SiH2F2* → SiHF2* + H* on Rh(211)
functional: harmonic transition-state theory on RPBE//rev-vdW-DF2
remark: it probably has a faster way to split; no saddle, as the path falls straight to the products; a reactant or product has no intact minimum; further bonds break past the saddle
log₁₀(k_−1/s⁻¹), reverse step, per site with θ = 1 for each reacting adsorbate, T = 300 °C: 13.1

reaction Cu(acac)* → Cu(CH3C(O)CHC(CH2)O)* + H* on Al/Cu-terminated θ-CuAl2(101), acac: acetylacetonate
functional: harmonic transition-state theory on RPBE//rev-vdW-DF2
remark: a lower minimum than the products' lies just after the saddle
log₁₀(k_−1/s⁻¹), reverse step, per site with θ = 1 for each reacting adsorbate, T = 300 °C: 4.9

the reaction N2* → 2 N* on Si-terminated tetragonal WSi2(112) precovered with 14.5 Si per nm², 1.24 nm² cell
functional: harmonic transition-state theory on r²SCAN+rVV10//rev-vdW-DF2
remark: the same calculation in rev-vdW-DF2 missed its lab check on clean surfaces' barriers; the barrier may be far too high, as the path may not begin at the reactant's lowest pose; the search may have missed a lower arrangement of the layer
log₁₀(k_−1/s⁻¹), reverse step, per site with θ = 1 for each reacting adsorbate, T = 300 °C: -24.9
log10 of the reactive uptake coefficient per gas-surface collision at T = 300 °C: -7.8

ALD surface step Si2H6* + Cl* → SiH3SiH2* + HCl* on Ir(111) with 7.8 nm⁻² of preadsorbed Cl, cell cross-section 1.03 nm^2
functional: harmonic transition-state theory on r²SCAN+rVV10//rev-vdW-DF2
remark: the same calculation in rev-vdW-DF2 missed its lab check on clean surfaces' barriers; a bond is so stretched that an adsorbate may be little more than its pieces; the layer rearranges into a higher form than its reference, and a lower one may exist; the search may have missed a lower arrangement of the layer; no saddle was found on the path; may be too fast, as any rise to the separated fragments isn't counted
log₁₀(k_−1/s⁻¹), reverse step, per site with θ = 1 for each reacting adsorbate, T = 300 °C: 0.4

reaction HfCpCl3* → Hf(cyclo[CCHCHCHCH])Cl3* + H* on Si-terminated HfSi(210) (axes b < c < a)
functional: harmonic transition-state theory on optB88-vdW//rev-vdW-DF2
remark: the same calculation in rev-vdW-DF2 missed its lab check on barriers; an adsorbate's ring lies on the surface, and has nearly left its metal; the barrier may be too low, as DFT didn't follow the whole path
log₁₀(k_−1/s⁻¹), reverse step, per site with θ = 1 for each reacting adsorbate, T = 300 °C: 6.4

the reaction H2O* + O* → 2 OH* on Al/Co-terminated CoAl(110) precovered with 6.6 AlCl per nm², 0.91 nm² cell
functional: harmonic transition-state theory on r²SCAN+rVV10//rev-vdW-DF2
remark: the same calculation in rev-vdW-DF2 missed its lab check on clean surfaces' barriers; the slab's lower magnetic state isn't used
log₁₀(k_−1/s⁻¹), reverse step, per site with θ = 1 for each reacting adsorbate, T = 300 °C: 6.1

the reaction Ni(CO)4* + O* → Ni(CO)3* + CO2* on Ni(111)
functional: harmonic transition-state theory on RPBE//rev-vdW-DF2
remark: the barrier may be far too high, as the path may not begin at the reactant's lowest pose; the path's real top is probably higher; only an estimate, as no saddle converged
log₁₀(k_−1/s⁻¹), reverse step, per site with θ = 1 for each reacting adsorbate, T = 300 °C: 0.2

reaction Al(C2H5)2* + RuF5* → Al(C2H5)2F* + RuF4* on the Al/Ru-terminated RuAl(110) surface
functional: harmonic transition-state theory on optB88-vdW//rev-vdW-DF2
remark: the same calculation in rev-vdW-DF2 missed its lab check on barriers; no saddle was found on the path; further bonds break past the saddle
log₁₀(k_−1/s⁻¹), reverse step, per site with θ = 1 for each reacting adsorbate, T = 300 °C: -0.6

the reaction HCOOH* → CHOH* + O* on Ru(10-15) precovered with 1.2 dmbd per nm², 1.69 nm² cell, dmbd: 2,3-dimethylbutadiene
functional: harmonic transition-state theory on rev-vdW-DF2
remark: this method missed its lab check on clean surfaces' barriers
log₁₀(k_−1/s⁻¹), reverse step, per site with θ = 1 for each reacting adsorbate, T = 300 °C: -0.5

reaction [CH3][N]1[Si]2[N]([CH3])[C]12[CH3]* → cyclo[C(CH3)(NCH3)N(CH3)Si]* on Ni/Si-terminated NiSi(010) (axes b < a < c)
functional: harmonic transition-state theory on r²SCAN+rVV10//rev-vdW-DF2
remark: the same calculation in rev-vdW-DF2 missed its lab check on barriers; a bond is so stretched that an adsorbate may be little more than its pieces; further bonds break past the saddle
log₁₀ of the backward rate constant k_b (s⁻¹) at 300 °C: 12.9

the reaction TaI* → Ta* + I* on Si-terminated TaSi2(10-12) precovered with 15.7 Si per nm², 1.53 nm² cell
functional: harmonic transition-state theory on r²SCAN+rVV10//rev-vdW-DF2
remark: the same calculation in rev-vdW-DF2 missed its lab check on clean surfaces' barriers; the surface itself rearranges; the layer rearranges into a lower form than its reference; an adsorbed state may be short-lived; counts from the reactant's rearranged layer; the top may be too high, as its layer is in a higher form than the reactant's; the layer is metastable
log₁₀(k_−1/s⁻¹), reverse step, per site with θ = 1 for each reacting adsorbate, T = 300 °C: 9.6

reaction Ni(PF3)* → Ni* + PF3* on Ni-terminated δ-Ni2Si(100) (axes b < a < c) precovered with 8.6 SiCl per nm², cell cross-section 1.05 nm^2
functional: harmonic transition-state theory on RPBE//rev-vdW-DF2
remark: the layer rearranges into a lower form than its reference; the layer has a lower arrangement that the search missed; the layer rearranges into a higher form than its reference, and a lower one may exist
log₁₀(k_−1/s⁻¹), reverse step, per site with θ = 1 for each reacting adsorbate, T = 300 °C: 1.6

Ti–Br bond cleavage in TiBr* on Al-terminated Al3Ti(110) precovered to 5.7 Al(CH3) per nm², cell cross-section 1.4 nm^2
functional: harmonic transition-state theory on rev-vdW-DF2
remark: this method missed its lab check on clean surfaces' barriers; the layer rearranges into a lower form than its reference; an adsorbed state may be short-lived; the layer has a lower arrangement that the search missed; the barrier may be too high, as the path starts above the reactants' lowest state; the saddle has no imaginary mode on a rigid slab; counts from the reactant's rearranged layer; the top may be too high, as its layer is in a higher form than the reactant's; the search may have missed a lower arrangement of the layer
log₁₀(k_−1/s⁻¹), reverse step, per site with θ = 1 for each reacting adsorbate, T = 300 °C: 4.3

the reaction cyclo[C(CH2CH3)(SiI2)CHCHCHCH]* → (EtCp)* + SiI2* on Co/Si-terminated CoSi2(110)
functional: harmonic transition-state theory on rev-vdW-DF2
remark: this method missed its lab check on barriers; an adsorbate has partly split
log₁₀(k_−1/s⁻¹), reverse step, per site with θ = 1 for each reacting adsorbate, T = 300 °C: 5.3

the reaction Al(CH3)3* → Al(CH3)2* + CH3* on Al/Sc-terminated Al3Sc(111) precovered with 5.2 I per nm², 1.16 nm² cell
functional: harmonic transition-state theory on RPBE//rev-vdW-DF2
remark: the layer rearranges into a higher form than its reference, and a lower one may exist
log₁₀(k_−1/s⁻¹), reverse step, per site with θ = 1 for each reacting adsorbate, T = 300 °C: 4.7
log10 of the reactive sticking probability at 300 °C, assuming no blocking by the layer: -20.7

splitting of surface-bound SiH2Cl2 into adsorbed SiH2Cl and one chlorine adatom on the silicon-terminated (110) face of Mo3Si precovered with 7.4 bromine atoms per square nanometer, cell cross-section 1.35 nm^2
functional: harmonic transition-state theory on RPBE//rev-vdW-DF2
log₁₀(k_−1/s⁻¹), reverse step, per site with θ = 1 for each reacting adsorbate, T = 300 °C: 4.9
log10 of the reactive sticking probability at 300 °C, assuming no blocking by the layer: -36.3

reaction Si2H6* → 2 SiH3* on Ru/Si-terminated CsCl-type RuSi(110) precovered with 6.2 CO per nm², cell cross-section 0.97 nm^2
functional: harmonic transition-state theory on RPBE//rev-vdW-DF2
log₁₀(k_−1/s⁻¹), reverse step, per site with θ = 1 for each reacting adsorbate, T = 300 °C: -7.3
log10 of the reactive sticking probability at 300 °C, assuming no blocking by the layer: -19.9

reaction Cu(C2H5)* + H* → Cu* + C2H6* on Al/Cu-terminated η2-CuAl(001) (axes b < c < a)
functional: harmonic transition-state theory on r²SCAN+rVV10//rev-vdW-DF2
remark: the same calculation in rev-vdW-DF2 missed its lab check on barriers
log₁₀(k_−1/s⁻¹), reverse step, per site with θ = 1 for each reacting adsorbate, T = 300 °C: 5.7

reaction PtO(MeCp)* → Pt(MeCp)* + O* on Pt(111)
functional: harmonic transition-state theory on RPBE//rev-vdW-DF2
log₁₀(k_−1/s⁻¹), reverse step, per site with θ = 1 for each reacting adsorbate, T = 300 °C: 1.9

dissociation of adsorbed CH3OH into adsorbed CH2OH and H on O-precovered Mo(110) (10.7 O atoms per nm²), cell cross-section 1.12 nm^2
functional: harmonic transition-state theory on RPBE//rev-vdW-DF2
remark: the layer rearranges into a lower form than its reference; the layer has a lower arrangement that the search missed
log₁₀(k_−1/s⁻¹), reverse step, per site with θ = 1 for each reacting adsorbate, T = 300 °C: 4.3

the reaction cyclo[C(CH3)(SiCl)CHCHCHCH]* → (MeCp)* + SiCl* on Si-terminated PtSi(011) (axes b < a < c)
functional: harmonic transition-state theory on r²SCAN+rVV10//rev-vdW-DF2
remark: the same calculation in rev-vdW-DF2 missed its lab check on barriers
log₁₀(k_−1/s⁻¹), reverse step, per site with θ = 1 for each reacting adsorbate, T = 300 °C: 7.3

Si2H6* + F* → SiH3SiH2* + HF* over Si/Ti-terminated C54-TiSi2(131), axes labelled so that a < b < c
functional: harmonic transition-state theory on r²SCAN+rVV10//rev-vdW-DF2
remark: the same calculation in rev-vdW-DF2 missed its lab check on barriers; an adsorbate has partly split
log₁₀(k_−1/s⁻¹), reverse step, per site with θ = 1 for each reacting adsorbate, T = 300 °C: 0.7

surface reaction AlH2(hfac)(ads) → AlH2(ads) + hfac(ads) on Cu(111), hfac: hexafluoroacetylacetonate
functional: harmonic transition-state theory on rev-vdW-DF2
remark: this method missed its lab check on barriers; DFT didn't follow the whole path
log₁₀(k_−1/s⁻¹), reverse step, per site with θ = 1 for each reacting adsorbate, T = 300 °C: 12.1
log10 of the reactive uptake coefficient per gas-surface collision at T = 300 °C: -7.7

*AlI3 + *NiCl2 → *AlClI3 + *NiCl on Al-terminated Ni2Al3(10-11)
functional: harmonic transition-state theory on optB88-vdW//rev-vdW-DF2
remark: the same calculation in rev-vdW-DF2 missed its lab check on barriers; an adsorbate has partly split; further bonds break past the saddle
log₁₀(k_−1/s⁻¹), reverse step, per site with θ = 1 for each reacting adsorbate, T = 300 °C: 5.5